DFT-r2SCAN gives monoclinic Ba₂BiTaO₆ (+3% biaxial strain in the (100) plane, other dimensions held) a nearest-neighbor distance averaged over all atoms of 2.204 Å, a d_min(Bi–first shell) of 2.341 Å and a maximum distance from Bi to its first-shell neighbors of 2.433 Å.
DFT-r2SCAN gives Sn₆S₂Se₃Te (P2/m) (on the lattice of Pb6S2Se3Te) a nearest-neighbor distance averaged over all atoms of 3.048 Å and an average distance from the Sn site to its 6 nearest neighbors of 3.086 Å.
DFT-r2SCAN gives ScBa2TaO6 (Amm2) (on the lattice of ScPb2TaO6) a nearest-neighbor distance averaged over all atoms of 2.138 Å and an average distance from the Ba site to its 3 nearest neighbors of 2.776 Å.
r²SCAN+D3(BJ) predicts that Ga₄TeSeS₂ (Cm) (+2% biaxial strain in the (100) plane, other dimensions held) has a nearest-neighbor distance averaged over all atoms of 2.416 Å, a d_min(Te–first shell) of 2.625 Å and a maximum distance from Te to its first-shell neighbors of 2.644 Å.
DFT-r2SCAN gives YLuHgO₂ (I4mm) (on the lattice of YLuAgO2) a nearest-neighbor distance averaged over all atoms of 2.415 Å and an average distance from the Hg site to its 22 nearest neighbors of 3.548 Å.
r²SCAN+rVV10 predicts that Si₂Se₃ (R-3m) (on the lattice of Ge2Se3) has a nearest-neighbor distance averaged over all atoms of 2.549 Å and an average distance from the Si site to its 6 nearest neighbors of 2.595 Å.
DFT-r2SCAN gives ZrPtGe (F-43m) (-4.5% biaxial strain in the (001) plane, other dimensions held) a nearest-neighbor distance averaged over all atoms of 2.592 Å, a d_min(Pt–first shell) of 2.592 Å and a maximum distance from Pt to its first-shell neighbors of 2.592 Å.
DFT-r2SCAN gives In₂PbBr₂I₂ (C2/m) (+2.4% biaxial strain in the (100) plane, other dimensions held) a nearest-neighbor distance averaged over all atoms of 3.204 Å, a d_min(Pb–first shell) of 3.080 Å and a maximum distance from Pb to its first-shell neighbors of 3.260 Å.
DFT-r2SCAN gives CdN6 (C2) (+2.4% uniaxial strain along [100], other dimensions held) a nearest-neighbor distance averaged over all atoms of 1.318 Å, a d_min(N–first shell) of 1.145 Å and a maximum distance from N to its first-shell neighbors of 1.200 Å.
DFT-PBEsol gives Rb2SF4Cl2 (I4/mmm) (on the lattice of Cs2SF4Cl2) a nearest-neighbor distance averaged over all atoms of 2.211 Å and an average distance from the Rb site to its 4 nearest neighbors of 2.981 Å.
DFT-r2SCAN gives MgHfRuAu (F-43m) (on the lattice of MgHfRuRh) a nearest-neighbor distance averaged over all atoms of 2.738 Å and an average distance from the Au site to its 8 nearest neighbors of 2.738 Å.
DFT-r2SCAN predicts that NaSbSSe (R3m) (on the lattice of NaIrSSe) has a nearest-neighbor distance averaged over all atoms of 2.660 Å and an average distance from the Sb site to its 6 nearest neighbors of 2.688 Å.
DFT-r2SCAN gives RbGaGeBr₆ (P312) (on the lattice of RbScGeBr6) a nearest-neighbor distance averaged over all atoms of 2.696 Å and an average distance from the Ga site to its 6 nearest neighbors of 2.562 Å.
DFT-r2SCAN predicts that Cu₃Rh₂Pt (P3m1) (on the lattice of Ru3Rh2Pt) has a nearest-neighbor distance averaged over all atoms of 2.655 Å and an average distance from the Cu site to its 12 nearest neighbors of 2.677 Å.
DFT-r2SCAN gives Cu₄Zr₂Se₃S₃ (Cm) (-4.5% biaxial strain in the (001) plane, other dimensions held) a nearest-neighbor distance averaged over all atoms of 2.298 Å, a d_min(S–first shell) of 2.204 Å and a maximum distance from S to its first-shell neighbors of 2.741 Å.
DFT-r2SCAN gives V₃N₂ (R-3c) (on the lattice of Nb3N2) a nearest-neighbor distance averaged over all atoms of 2.148 Å and an average distance from the V site to its 4 nearest neighbors of 2.166 Å.